DFT results

With r2SCAN, we obtain for an O atom (bonded to 4 Zn; 2.87 Å from the defect) at an O vacancy (charge +2; the missing O was bonded to 2 In and 1 Zn; nearest metals Zn at 2.4 Å, Zn at 2.8 Å, In at 2.9 Å, Ga at 3.9 Å and Zn at 4.0 Å) in amorphous InGaZnO₄ with a low mass density of 4.75 g cm⁻³ (remark: such values missed their lab check; a learned potential made the glass; includes a lasting rearrangement of the glass; the sign means little, as η is near 1) a ¹⁷O quadrupolar coupling constant C_Q of 2.09 MHz and an asymmetry parameter η of the electric field gradient tensor of 0.95.